Simulation summary

Crystal  Symmetry  System  Theory  Remark  Result
amorphous Al2O3 with 7.2×10¹⁴ OH/cm²  -  reaction Mo(CO)6 → Mo(CO)5* + CO at a full inhibitor layer of butanoic acid (bound by nPrCOOH + OH* → C4H7O2* + H2O; 4.5 per nm²), lateral cell area: 1.11 nm²  rev-vdW-DF2//r2SCAN+rVV10  not checked against measurements; a surface atom is drawn up, over an unknown barrier; from a constrained structure, not a true saddle; one patch of a glass that a learned potential made; the slab has a lower form  transition-state energy relative to the separated reactants 4.77 eV; barrier height measured from the adsorbed state 5.18 eV
IGZO  P2/m, No. 10  N–Li complex (N_O–Li_Zn), Ga and Zn ordered in rows, charge +1, spin 1/2, on the O site with 2 Ga and 2 Zn at a mean 2.03 Å, about C1 symmetry, nucleus: Ga with 3 O at 1.82 to 1.84 Å and 1 N at 1.90 Å, 1.9 Å from the atom with the most spin  DFT-HSE06  this charge is never the stable one; the isotropic part lacks core polarization  smallest-magnitude principal value of the ⁶⁹Ga hyperfine tensor -51.4 MHz; middle principal value of A(⁶⁹Ga) by magnitude -59.1 MHz; principal value of A(⁶⁹Ga) with the greatest magnitude -60.3 MHz
amorphous InZnO_x (In/Zn = 1/1)  -  O atom (neighbours Zn at 2.06 Å (which has 4 O), Zn at 2.07 Å (5 O), In at 2.07 Å (5 O), In at 2.19 Å (5 O); 2.52 Å from the defect) at an O vacancy (charge +2; the missing O was bonded to 3 In and 1 Zn; nearest metals Zn at 2.1 Å, In at 2.4 Å, In at 2.6 Å, In at 2.7 Å and Zn at 2.8 Å), spectrum broadened by 1 eV, photon energies calibrated using the experimental ZnO peak  r2SCAN with half a core hole  not checked against measurements; a learned potential made the glass  O K-edge σ_abs at peak 1 of 4 1.21 Mb; O K-edge absorption cross section at the 2nd of 4 peaks 0.89 Mb; maximum cross-section of the 3rd of 4 peaks in the O K-edge absorption spectrum 0.51 Mb; absolute height of the 4th of 4 oxygen K-edge XAS peaks 0.47 Mb
clean Ru(0001) surface  -  C atom (bonded to O and 2 C, and to Ru of the surface; one of 2 alike) of intact adsorbed acetylacetone (enol), adsorbed at a surface density of 0.99 × 10¹⁴ per cm²  PBEsol ΔSCF on r2SCAN+rVV10 geometries  not checked against measurements  core-level C 1s binding-energy shift (relative to C bonded to O and 2 C in gaseous Hacac, 1.31, 1.38 and 1.49 Å from its heavy neighbours, after adding the adsorbate-free surface's work function) -1.58 eV
Li adatom on freestanding pristine h-BN monolayer, biaxially stretched by 6%  -  -  RPBE on r2SCAN+rVV10 geometries  the same calculation in r2SCAN+rVV10 missed its lab check  binding energy at the most stable site, relative to the free atom (positive = bound) -0.04 eV; penetration transition-state energy vs. free atom 4.36 eV
slab model of the tetragonal HfO2 (001) surface (P42/nmc, free-standing, 6 cation layers)  -  indexed in a 3.6 × 3.6 × 5.2 Å basis, double-sided HF adsorption, 2 per side per 25 Å² cell  PBEsol on r2SCAN+rVV10 geometries  not checked against measurements  bulk energy of the parent phase with respect to monoclinic P21/c bulk 134.8 meV per cation
slab model of the orthorhombic Pca21 Hf0.5Zr0.5O2 (101) surface (free-standing, 8 cation layers)  -  1 H2O adsorbed for every 37 Å² of each face, alternately stacked Hf and Zr planes, polar direction parallel to c  one-shot HSE06 on r2SCAN+rVV10 orbitals and geometries  not checked against measurements; includes the effect of the field from its faces' net charge; it may have no barrier to the lower form; only metastable  surface excess energy per unit area relative to the parent crystal and gaseous H2O at 0 K, averaged over both sides 0.828 J m-2; formation energy relative to monoclinic P21/c bulk and gas-phase H2O at 0 K 304.0 meV per cation
the reaction SiH3Cl* → SiH2Cl* + H* on Co/Si-terminated CoSi(100)  -  -  r2SCAN+rVV10//rev-vdW-DF2  the same calculation in rev-vdW-DF2 missed its lab check; it probably has a faster way to split; the slab's lower magnetic state isn't used  transition-state energy relative to the adsorbed reactant 0.38 eV; apparent activation energy relative to the gas-phase reactant -1.40 eV
pseudomorphic Al0.25Ga0.75N on GaN(0001)  -  N atom (bonded to 1 Al at 1.90 Å and 3 Ga at 1.96 Å; 1.0 Å into the Al0.25Ga0.75N from the interface at the Ga face (0001) of GaN) in a stack  r2SCAN ΔSCF on HSE06 geometries  atoms' shifts narrowly missed their lab check; one small model of the interface; the alloy is an ordered stand-in; includes this model's interface dipole  N 1s core-level shift with respect to the mean binding energy in the GaN interior 0.01 eV
gas-phase formation of Pt(CH2CHCH2)(C2H5) and Zn(CH2CHCH2)(C2H5) from Pt(CH2CHCH2)2 and Zn(C2H5)2 via ligand exchange  -  -  ωB97X-D3(BJ)  -  newly formed Zn–C bond distance in product 2 1.96 angstrom; Mayer bond order between the newly bonded Zn and C atoms in the second product 1.02; Hirshfeld (stockholder) charge on the second product's Zn atom 0.49 e
gold  Fm-3m, No. 225  Zn substituting for Au at the unstable stacking fault for 1/6[11-2] slip on (111)  DFT-r2SCAN  -  Bader charge of Zn at the site nearest the fault plane 0.72 e; distance between zinc and its closest atom, for Zn on the site nearest the fault plane 2.785 angstrom; net atomic charge of Zn from Bader analysis, far from the fault 0.72 e; shortest bond length of Zn in the bulk-like region away from the fault 2.873 angstrom; relaxation volume at a bulk-like site far from the fault plane -3.1 Å³
free-standing monolayer h-BN with a Stone-Wales defect and one adsorbed Sn atom  -  at the saddle point for penetration through the sheet  r2SCAN+rVV10  the atom heals the defect  energy penalty for distorting the sheet 6.20 eV
Cl at the Σ5 (210)[001] symmetric tilt grain boundary in bcc Mo  -  most stable interstitial site, one solute atom per 0.89 nm²  DFT-r2SCAN  this method missed its lab check  E_seg vs. substitutional solute in bulk Mo (E_seg < 0: segregation favored) -1.98 eV
β-silicon nitride  -  interstitial Ti atom (Ti_i), charge +2, spin 1, about S6 symmetry, nucleus: Si with 4 N at 1.72 to 1.78 Å, 3.47 Å from the atom with the most spin, mean of 6 alike  r2SCAN on HSE06 geometries  -  N↑ − N↓ in the atom's Voronoi cell 0.003 electrons
[Zn(H2O)6]²⁺ + C2H3O3⁻ = [Zn(C2H3O3)(H2O)4]⁺ + 2 H2O (aqueous)  -  ligand, in any protonation state: glycolate  ωB97M-V/SMD//B3LYP-D4 with 12 explicit outer waters plus a DLPNO-CCSD(T) correction found without them  the same calculation in ωB97M-V/SMD missed its lab check; the method's mean absolute error on like measurements is 2.3 log units  log10 of the association constant at 25 °C 7.2
the second transition state in the aqueous cleavage of the Si-O bond of Si(OH)-O at a corner of the prism Si6O9, on the edge between its two triangles, whose other corners bear H (a cluster model of SiO2) by F⁻  -  3 further explicit waters, etchant at 1 mol/L, associative path; at this point: Si-O breaks  ωB97M-V/SMD//B3LYP-D4  -  Wiberg index of the scissile Si–O bond to the leaving group 0.19; intrinsic atomic orbital partial charge on the central silicon atom 1.94 e; IAO-derived partial atomic charge on the O being displaced -1.03 e
2L ZrSe2 with antiparallel AbC-AcB stacking order  -  at 1 GPa vertical pressure, sites listed from the bottom up, capitals for anions  HSE06 on r2SCAN+rVV10 geometries  not checked against measurements  absolute Γ-point VBM position (referenced to the vacuum above) -6.120 eV; projected weight of the highest-energy valence band state on layer 1 from the bottom 71 %; projected weight of the highest-energy valence band state on layer 2 from the bottom 29 %; CBM at M vs. vacuum (top surface) -4.989 eV; projected weight of the lowest-energy conduction band state on layer 1 from the bottom 6 %; projected weight of the lowest-energy conduction band state on layer 2 from the bottom 94 %
amorphous GaZnO_x (Ga/Zn = 1/2)  -  Zn atom (bonded to 4 O; 2.93 Å from the defect) at an O vacancy (charge 0; the missing O was bonded to 2 Ga and 1 Zn; nearest metals Ga at 1.6 Å, Ga at 1.6 Å, Zn at 2.9 Å, Zn at 3.4 Å and Zn at 3.4 Å)  LAK on r2SCAN geometries  such values missed their lab check; a learned potential made the glass; includes a lasting rearrangement of the glass  ⁶⁷Zn NQCC (C_Q) 10.7 MHz
bond-breaking step that turns adsorbed Ti(NH3)I3 into adsorbed Ti(NH3)I2 plus iodine adatom on N/Ti-terminated TiN(100)  -  -  harmonic transition-state theory on rev-vdW-DF2  this method missed its lab check on barriers  decadic logarithm of the forward rate coefficient in s⁻¹ at 200 °C 6.8; decadic logarithm of the forward rate coefficient in s⁻¹ at 300 °C 8.0; decadic logarithm of the forward rate coefficient in s⁻¹ at 400 °C 8.8; lg(k_rev/s⁻¹) at 300 °C, site-normalised, unit coverages 12.3
Cu4KAs2  R-3m, No. 166  crystal structure from r2SCAN  DFT-PBEsol  -  Fermi velocity averaged over the Fermi surface 6.66 ×10⁵ m/s
bare Ru(0001) vs. a-Al2O3 (7.2 OH/nm²)  -  initial uptake of (ethylcyclopentadienyl)(pyrrolyl)ruthenium with no inhibitor, precursor supplied at 10 Pa  transition-state theory on r2SCAN+rVV10 (no better than guessing on published processes)  this method missed its lab check on sticking probabilities; first steps on ideal surfaces, not a film's selectivity; one patch of a glass that a learned potential made; the limits are for a further step that takes 1 s or no time; the slab has a lower form; this approach missed its lab check on selectivity; uptake on Al2O3 is rough; uptake on Ru(0001) may be too high  minimum log10 ratio of the uptake rate on Ru(0001) to that on Al2O3 at 250 °C 0.0; minimum log10 ratio of the uptake rate on Ru(0001) to that on Al2O3 at 350 °C 0.0; upper limit of the log10 uptake-rate ratio Ru(0001)/Al2O3 at 250 °C 4.9; upper limit of the log10 uptake-rate ratio Ru(0001)/Al2O3 at 350 °C 4.9
β-gallium(III) oxide  -  Y substituting for Ga (Y_Ga), Ga_oct site, q = 0  DFT-r2SCAN  -  Y off-site displacement Δr 0.15 angstrom
palladium  Fm-3m, No. 225  stretched along [110], otherwise unconstrained  RPBE  not checked against measurements  engineering tensile strain at peak stress 10 %
gas-phase ion-pair dissociation e⁻ + MnBr3 → MnBr2⁺ + Br⁻ + e⁻  -  -  PBE0-D3(BJ)//ωB97X-D3(BJ)  not checked against measurements  thermodynamic threshold energy at 0 K 8.14 eV
amorphous indium gallium zinc oxide with an atomic ratio of In:Ga:Zn = 4:2:3  -  H atom (neighbours Ga at 1.59 Å (which has 3 O); nearest O at 2.42 and 2.50 Å) at an O vacancy holding two H (charge +2; as one H on metal and a hydroxyl; the missing O was bonded to 2 In and 2 Ga; nearest metals Ga at 1.8 Å, Ga at 2.2 Å, In at 2.4 Å, In at 2.5 Å and Zn at 3.5 Å)  HSE06 on r2SCAN geometries  such values missed their lab check, which had only other elements; a learned potential made the glass  ²H quadrupole coupling constant C_Q 0.068 MHz; quadrupole asymmetry parameter η 0.05
the aqueous conversion of [Nb(SO4)(OH)3(H2O)2] (distorted octahedral, singlet, ligand bound by 1 sulfuryl O) to [NbO(SO4)(OH)(H2O)3] (pentagonal bipyramidal, singlet, ligand bound by 2 sulfuryl O)  -  balanced by liquid water; ligand, in any protonation state: sulfate  LC-ωPBE-D3(BJ)/SMD//B3LYP-D4 with no outer waters  not checked against measurements  ΔG⦵ at 25 °C -2.2 kJ/mol
ZrSiO4  I41/amd  P on Si's site next to a vacancy of Zr, charge -3, C2v symmetry, local vibrational mode: the highest of 2  HSE06 at r2SCAN's lattice  its lab check passed, but had no case like this  harmonic wavenumber ν̃ 1204 cm-1
amorphous InGaO_x (In/Ga = 1/1)  -  O atom (neighbours Ga at 1.98 Å (which has 5 O), In at 2.18 Å (6 O), In at 2.24 Å (6 O), In at 2.45 Å (4 O); 3.63 Å from the defect) at an O vacancy holding one H (charge -1; as H on metal; the missing O was bonded to 3 In; nearest metals In at 1.7 Å, In at 1.9 Å, In at 2.4 Å, Ga at 3.4 Å and In at 3.4 Å)  HSE06 on r2SCAN geometries  such values missed their lab check; a learned potential made the glass; metals trap two of the electrons, and in HSE06 such forms are almost never as stable as charge +1  ¹⁷O quadrupole coupling constant (C_Q) 2.40 MHz; quadrupole asymmetry parameter η 0.11
O–Si bond scission of SiO* to O* + Si* over the Al termination of θ-CuAl2(001)  -  -  optB88-vdW//rev-vdW-DF2  not checked against measurements  reaction energy E_rxn, non-interacting separate adsorbates -1.24 eV
tungsten disilicide  -  (2 1 -1) free surface, C11b structure, unreconstructed, vicinal to (110), lowest-energy edge termination in PBEsol at midway chemical potentials, whose least coordinated atom is Si with 5 neighbours, stoichiometric  RPBE on rescaled PBEsol geometries  not checked against measurements  vacuum work function 4.45 eV
solid In(C9H11F6N2O)(Me)2 (C9H11F6N2O has SMILES CN(C)CCN=C(C=C([O-])C(F)(F)F)C(F)(F)F)  -  molecular crystal, sp. gr. P21/c, Z_prim = 4, one ordered configuration of the disordered crystal  rev-vdW-DF2  -  shortest In···C contact between neighbouring molecules 3.74 angstrom
freestanding 1T-SnS2 monolayer with one S adatom  -  -  dielectric-dependent range-separated hybrid r2SCAN  such values missed their lab check  ε(+2/0) − Ev 1.19 eV; Ec − ε(+2/0) 2.39 eV; ε(+2/0) vs. vacuum -6.83 eV